Calculated properties

Task: estimate the rev-vdW-DF2//r²SCAN+rVV10 result for the reaction Hf(MeCp)2Me(OMe) → Hf(MeCp)2(OMe)* + Me* (opening one of the surface's Si-Si bonds; Hf(MeCp)2Me(OMe) = methoxo(methyl)bis(methylcyclopentadienyl)hafnium) on 2×1-reconstructed Si(100) with both atoms of each dimer terminated by one H apiece (in-plane cell area 1.18 nm²) (remark: not checked against measurements).
Answer: reaction energy (from the separated reactants to the adsorbed products) -0.62 eV

Q: What does optB88-vdW//r²SCAN+rVV10 give for the reaction [C6H15O3Si]* + HfI4 → I* + [C6H15O3Si]HfI3* at a full inhibitor layer of trimethoxy(propyl)silane (bound by Si(nPr)(OMe)3 → SiC6H15O3* + ½ H2; 1.9 per nm²) on clean Ru(0001) (in-plane cell area 1.57 nm²) (remark: not checked against measurements; other bonds change too)?
A: The reaction energy (from the separated reactants to the adsorbed products) is -2.77 eV.

Task: estimate the r²SCAN+rVV10//rev-vdW-DF2 result for the reaction HCOOH* → COOH* + H* on Mo(110) precovered with 10.7 F per nm² (1.12 nm² cell) (remark: not checked against measurements; the layer rearranges into a higher form than its reference, and a lower one may exist; the layer has a lower arrangement that the search missed).
Answer: reaction energy (each species adsorbed separately) -0.55 eV

Q: What does rev-vdW-DF2 give for the reaction Rh(Me-amd)* → Rh(CH3NC(CH3)NCH2)* + H* on Rh(111) (Me-amd: N,N'-dimethylacetamidinate) (remark: this method puts whole depositions too far uphill)?
A: The reaction energy (each species adsorbed separately) is -0.37 eV.

Task: estimate the rev-vdW-DF2 result for the reaction of adsorbed EtCp with adsorbed O to form cyclo[C(CHCH3)CHCHCHCH]* and OH* on the Ir(211) surface (remark: not checked against measurements).
Answer: reaction energy (each species adsorbed separately) -0.24 eV

Q: What does HSE06-D3(BJ)//r²SCAN+rVV10 give for the reaction [C6H5N]H* + HfCl4 → [C6H5N]HfCl3* + HCl at a full inhibitor layer of aniline (bound by aniline → C6H6N* + H*; 1.4 per nm²), less one molecule per cell, on dried amorphous SiO2, with strained, exposed Si and 1.4 free OH per nm² (1.45 nm² cell) (remark: not checked against measurements; one patch of a glass that a learned potential made; the slab has a lower form)?
A: The reaction energy (from the separated reactants to the adsorbed products) is -0.14 eV and the reaction energy (from the separated reactants to the separated products) is 0.31 eV.

Q: What does r²SCAN+rVV10 give for the ligand transfer F* + Hacac → acac* + HF, which hands acac to a top Al atom (originally bonded to 3 O and 3 F) on fluorinated α-phase Al2O3(0001) with 15.3 F per square nanometre (1.37 nm² slab cell) (remark: not checked against measurements; a surface atom is also pulled from its site; the product has a lower form)?
A: The reaction energy (from the separated reactants to the separated products) is 2.54 eV and the desorption energy of the gaseous product is 0.98 eV.

Q: What does r²SCAN+rVV10 give for the reaction Si-O + H2O → Si-OH + H-O of one molecule with one Si-O bond in Si30C10O55H30 supercell representing OSG (SiCOH) with 1 terminal methyl per 3 Si (attack at the Si of one SiO4 unit, 1.6 Å bond taken as typical, leaving O shared by 2 Si with a bridging angle of 164°) (remark: this method missed its lab check on reaction energies; the glass is a bond-switching model)?
A: The reaction energy (from the free gas and the empty glass, negative if favourable) is 0.37 eV.

Q: What does optB88-vdW//r²SCAN+rVV10 give for the reaction BuPO3H2 → O2P(OH)Bu* + H* (by O-H scission; BuPO3H2 = butylphosphonic acid) on monoclinic ZrO2(-111), hydroxylated (4.5 bridging OH per nm²) (in-plane cell area 1.33 nm²) (remark: not checked against measurements; the product is barely a minimum)?
A: The reaction energy (from the separated reactants to the adsorbed products) is -2.44 eV.

Task: estimate the r²SCAN+rVV10 result for the reaction [C2H5S]* + Hf(NMe2)4 → NMe2* + [C2H5S]Hf(NMe2)3 (Hf(NMe2)4 = tetrakis(dimethylamido)hafnium) at a full inhibitor layer of ethanethiol (bound by EtSH + OH* → C2H5S* + H2O; 3.3 per nm²) on amorphous HfO2 surface with an OH density of 6.7 nm⁻² (in-plane cell area 1.19 nm²) (remark: not checked against measurements; in the adsorbed product the ligand only bridges to the surface; one patch of a glass that a learned potential made).
Answer: reaction energy (from the separated reactants to the adsorbed products) -0.70 eV

Task: estimate the r²SCAN on r²SCAN+rVV10 geometries result for the reaction Hf-O + HCl → Hf-Cl + H-O of one molecule with one Hf-O bond in amorphous HfSiO4 (at one 1.99 Å bond picked for a low transition state, with the attacked Hf bonded to 5 O, and the leaving O to 1 Si and 1 Hf at an angle of 109° to the bond) (remark: the same calculation in r2SCAN+rVV10 missed its lab check on reaction energies; a learned potential made the glass; other bonds change too; the search is unsure in glasses with a metal; the attacked bond doesn't fully break).
Answer: reaction energy (from the free gas and the empty glass, negative if favourable) -0.48 eV

Q: What does RPBE//rev-vdW-DF2 give for the elementary step cyclo[CH2CHCHCHCHCHCHCH]* → cyclo[CHCHCHCHCHCHCHCH]* + H* on the Cu(111) surface (remark: not checked against measurements)?
A: The reaction energy (each species adsorbed separately) is -0.03 eV.

Q: What does optB88-vdW//rev-vdW-DF2 give for the reaction Si3H8* → SiH3SiH2* + SiH3* on Mo/Si-terminated tetragonal MoSi2(110) (remark: not checked against measurements; an adsorbate has partly split)?
A: The reaction energy (each species adsorbed separately) is -0.11 eV.

Task: estimate the r²SCAN+rVV10//rev-vdW-DF2 result for the O-transfer step from adsorbed WOCl4 to the W(110) surface, WOCl4* → WCl4* + O* (remark: this method puts whole depositions too far uphill).
Answer: reaction energy (each species adsorbed separately) -1.16 eV

Q: What does optB88-vdW//rev-vdW-DF2 give for the reaction of adsorbed AlH(CH3)2I with adsorbed TiI3 to give adsorbed Ti(CH3)I3 and adsorbed AlH(CH3)I on Al-terminated γ-TiAl(110) (remark: this method puts whole depositions too far uphill; an adsorbate has partly split)?
A: The reaction energy (each species adsorbed separately) is -0.27 eV.

Task: estimate the RPBE//rev-vdW-DF2 result for the elementary step CH2NH* + * → CH2N* + H* on Mo3Si(110) with Si termination (remark: not checked against measurements).
Answer: reaction energy (each species adsorbed separately) 0.32 eV